{"compound": "Sb on the Si sublattice at the Σ5 (310)[001] symmetric tilt GB of CoSi2 with the fluorite structure", "system": "Si substitutional site, 0.2 Å off the boundary plane, 1 solute/0.89 nm²", "method": "r²SCAN", "remark": "not checked against measurements", "segregation energy from substitutional solution in the CoSi2 bulk (negative when the solute is bound) [eV]": -0.67}
{"compound": "low-density a-InGaZnO4 model with ρ = 5.53 g·cm⁻³", "system": "O atom (of a hydroxyl; neighbours Zn at 2.09 Å (which has 4 O), Ga at 2.11 Å (5 O), In at 2.15 Å (5 O); H at 0.993 Å; 0.99 Å from the defect) at interstitial H (charge +1; as a hydroxyl; nearest metals Zn at 2.5 Å, In at 2.6 Å, Zn at 2.6 Å, Ga at 2.7 Å and Zn at 2.9 Å)", "method": "r²SCAN with half a core hole", "remark": "such values missed their lab check; a learned potential made the glass; the structure isn't a minimum in HSE06; includes a lasting rearrangement of the glass", "O K-edge onset energy relative to that of the same atom in the defect-free cell [eV]": 1.74, "O K-edge XANES centroid shift (same atom, with defect minus without) [eV]": 1.49}
{"compound": "clean (0001) facet of Ru", "system": "acetic acid adsorbed, 10 Pa gas pressure, 1.01 nm² cell", "method": "transition-state theory on optB88-vdW//r²SCAN+rVV10", "remark": "not checked against measurements", "log10(equilibrium coverage) of the molecularly adsorbed species at 250 °C, as a fraction of sites and with reactions neglected": -3.7}
{"compound": "gas-phase reaction Ga(OMe)3 + H2O → Ga(OH)(OMe)2 + MeOH", "method": "ωB97M(2)//PBE0-D3(BJ)", "remark": "not checked against measurements", "heat of reaction at 298 K (ΔH, negative if exothermic) [kJ mol⁻¹]": -2.5}
{"compound": "N vacancy at the 180° domain wall on (10-10) in wurtzite AlN", "system": "zigzag IDB* wall, defect charge q = +3, A_wall = 185 Å² per defect, flat-wall switching path", "method": "r²SCAN+rVV10", "remark": "not checked against measurements; the path didn't fully converge; uncorrected for its images' field, which can attract the wall", "energy barrier for the domain wall to step through the defect in the easier direction [eV]": 4.197, "Eb (wall step through the defect, harder direction) [eV]": 5.218, "overall activation energy for the domain wall to cross the defect, easier direction [eV]": 6.562, "highest overall energy barrier for domain-wall motion past the defect in the harder direction [eV]": 6.565}
{"compound": "baddeleyite-type hafnia", "system": "Ti dopant on a Hf site neighboring an O interstitial, charge state 0, at the O site coordinated by 3 Hf at 2.04–2.14 Å", "method": "r²SCAN", "remark": "such values missed their lab check, which had only other elements; the frozen core may make Hf's shifts 10 to 20% too large", "Hf 4f binding energy shift relative to defect-free bulk in the initial-state approximation (single atom 2.5 Å from the defect centre) [eV]": 0.29, "Hf 4f binding energy shift relative to defect-free bulk in the initial-state approximation (single atom 2.6 Å from the defect centre) [eV]": 0.13, "Hf 4f binding energy shift relative to defect-free bulk in the initial-state approximation (single atom 4.0 Å from the defect centre) [eV]": 0.17, "Hf 4f binding energy shift relative to defect-free bulk in the initial-state approximation (single atom 4.1 Å from the defect centre) [eV]": 0.04}
{"compound": "aluminum (Al)", "space_group": "Fm-3m, No. 225", "system": "(112) surface, vicinal to (111), no surface reconstruction", "method": "GGA-PBEsol", "remark": "not checked against measurements", "work function [eV]": 4.20, "experiment": "Al (Fm-3m): work function 4.2 eV (average value)"}
{"compound": "a-InGaZnO (In:Ga:Zn = 1:2:1)", "system": "Ga atom (bonded to 5 O at 1.86 to 2.09 Å), sample 1, generated by quenching, no defect introduced", "method": "r²SCAN with semicore states", "remark": "such values missed their lab check; a learned potential made the glass", "⁷¹Ga quadrupole coupling constant (C_Q) [MHz]": 25.6}
{"compound": "TS2 for Si–O bond cleavage in SiF3-OSi(OH)3 (SiO2 cluster model) by aqueous NH2O⁻", "system": "3 further explicit waters, etchant at 1 mol/L, associative path; at this point: Si-O forms", "method": "ωB97M-V/SMD//B3LYP-D4", "Si–O(leaving group) Wiberg bond index": 0.66, "q_IAO(central Si) [e]": 1.98, "IAO charge on the leaving O [e]": -1.04, "Si-O Wiberg bond order (forming bond)": 0.06}
{"compound": "gallium phosphide (GaP)", "system": "interstitial Ru", "method": "r²SCAN with HSE06 band edges", "remark": "a lower state may be missing; less sure for a partly filled d or f shell", "transition level ε(+2/+1) measured from the VBM [eV]": 0.53, "transition level ε(+2/+1) measured down from the CBM [eV]": 1.73, "transition level ε(+1/0) measured from the VBM [eV]": 0.93, "transition level ε(+1/0) measured down from the CBM [eV]": 1.33, "transition level ε(0/-2) measured from the VBM [eV]": 1.83, "transition level ε(0/-2) measured down from the CBM [eV]": 0.43}
{"compound": "O-deficient, Mn-doped monoclinic ZrO2 (P21/c), 3.12% of cation sites holding Mn and 1.56% of O sites empty for charge neutrality", "system": "fully relaxed Zr31MnO63 supercell, one special quasi-random structure", "method": "GGA-PBEsol", "remark": "not checked against measurements", "calculated electronic band gap (counting any defect levels) [eV]": 1.16}
{"compound": "Ge(100)-2×1 covered by SH and H (one each per dimer), same-side SH arrangement along the dimer row", "system": "reaction S-H* + SiMe3(NMe2) → S-SiMe3* + HNMe2 (first ligand exchange), surface supercell of 1.28 nm²", "method": "r²SCAN+rVV10", "ZPE shift of the initial-state adsorption energy (before reaction) [eV]": 0.00, "difference in zero-point energy between the separated products and the separated reactants (products minus reactants) [eV]": 0.12}
{"compound": "am-Ga2O3", "system": "Ga atom (bonded to 4 O at 1.80 to 1.85 Å) (the higher in coupling of 2 such), sample 4, generated by quenching, no defect introduced", "method": "HSE06 on r²SCAN geometries", "remark": "such values missed their lab check; a learned potential made the glass", "⁷¹Ga quadrupole coupling constant (C_Q) [MHz]": 10.3}
{"compound": "BH3 on the 2×1 reconstructed Si(100) surface terminated by one Cl per dimer atom", "system": "coverage 0.85 per nm², reacted: its B on 2 Si, inserted into a surface bond, and in the surface 1 Si-Si bond opened", "method": "ωB97M-V//r²SCAN+rVV10", "remark": "not checked against measurements; counts from the monomer, though the vapour can be largely dimers; other products may be lower", "reactive chemisorption energy, gas-phase reference (negative = exothermic) [eV]": -0.41}
{"compound": "w-GaN:Y with Y at 8.33% of cation sites", "system": "fully relaxed Ga44Y4N48 supercell, one special quasi-random structure", "method": "r²SCAN+rVV10", "cell volume divided by the number of cation sites [Å^3]": 23.56, "axial ratio c/a": 1.612, "average internal parameter u": 0.3795}
{"compound": "HF adsorption complex on an isolated two-dimensional MoS2 single layer", "system": "non-dissociative adsorption, θ = 0.72 nm⁻²", "method": "RPBE-D3//r²SCAN+rVV10", "remark": "not checked against measurements", "adsorption energy (negative if bound) [eV]": -0.14}
{"compound": "α-cristobalite SiO2(101) with 4.9 single silanols per nm²", "system": "loss peak (mostly the O-H stretch of weakly hydrogen-bonded OH bonded to Si; the higher in wavenumber of 2 such) in the infrared difference spectrum (after less before, reacting groups only, field normal to the surface, 20 cm-1 line width) of the step Hf-O-H* + ZrCl4 → Hf-O-ZrCl3* + HCl (earlier: HfCl4 binds at O-H and loses Cl as HCl, then H2O replaces the grafted group's Cl with OH, releasing HCl (three times)), 1.6 nm² cell", "method": "r²SCAN+rVV10", "remark": "not checked against measurements; the product may have lower forms", "magnitude of the negative IR difference peak per cell, as the intensity of one line of equal height [km/mol]": 3.2}
{"compound": "a-Si3N4 slab terminated by NH2 (4.3 nm⁻²) and NH (4.3 nm⁻²)", "system": "reaction RuO4 → RuO4* (in which the surface's Si-N bond parts) at a full inhibitor layer of acetic acid (bound by AcOH + NH2* → C2H3O2* + NH3; 4.3 per nm²), 10 Pa gas pressure, 1.16 nm² cell", "method": "transition-state theory on rev-vdW-DF2//r²SCAN+rVV10", "remark": "not checked against measurements; from a constrained structure, not a true saddle; its edge-sharing tetrahedra may be unusually reactive; its electronic state is in doubt; one patch of a glass that a learned potential made; the slab has a lower form; with estimated vibrations", "log10 of the surface reaction rate constant relative to the adsorbed state, k in s⁻¹, T = 250 °C": -29.3}
{"compound": "single Ir adatom at a B-type step on Ir(111) with Al in every other edge site", "method": "RPBE", "remark": "the same calculation in r2SCAN+rVV10 missed its lab check on metal adatoms; the adatom is metastable, as it's lower once it enters or rearranges the surface; the added element's arrangement is assumed", "atomic adsorption energy at the ascending step edge, relative to the free atom (negative if bound) [eV]": -5.618}
{"compound": "gas-phase reaction Ta(nBu)Cl4 → TaHCl4 + C4H8", "system": "C4H8: 1-butene", "method": "ωB97M-V//PBE0-D3(BJ)", "remark": "not checked against measurements; the saddle lies below the separated products", "enthalpy of activation at 298 K (one step) [kJ mol⁻¹]": 83.2, "activation Gibbs energy ΔG‡ at 298 K and 1 bar for a single step [kJ mol⁻¹]": 87, "activation Gibbs energy ΔG‡ at 500 K and 1 bar for a single step [kJ mol⁻¹]": 88, "activation Gibbs energy ΔG‡ at 700 K and 1 bar for a single step [kJ mol⁻¹]": 89}
{"compound": "sphalerite-structure GaN:(Ca,Si) with 25 at.% Ca and 25 at.% Si relative to all cations", "system": "fully relaxed Ga24Ca12Si12N48 supercell, one special quasi-random structure", "method": "LDA", "remark": "not checked against measurements", "total energy relative to the wurtzite structure [meV per formula unit]": 74.5}
{"compound": "H-covered Si(001)-2×1, with its top two layers of Ge", "system": "reaction H* + H* → H2(g) (recombinative desorption) with one atom from each of two neighbouring top atoms that aren't dimerised (GeH-H and GeH-H), surface supercell of 2.36 nm²", "method": "r²SCAN+rVV10", "ΔE_ZPE of activation [eV]": -0.09, "ZPE contribution to the reaction energy, taken to the separated products [eV]": -0.13}
{"compound": "H atom loss from gaseous C2HF to form C2F", "system": "parent molecule: fluoroacetylene", "method": "ωB97M-V//ωB97X-D3(BJ)", "remark": "not checked against measurements", "bond cleavage energy at 0 K [eV]": 5.65}
{"compound": "scandium trialuminide (Al3Sc)", "space_group": "Pm-3m, No. 221", "system": "hop of a host Sc atom into an adjacent Sc vacancy, jump distance 4.09 Å, fractional displacement (1, 0, 0)", "method": "RPBE", "remark": "not checked against measurements; may depend on the cell's size; another atom leaves its site on the way", "forward hop barrier [eV]": 4.76}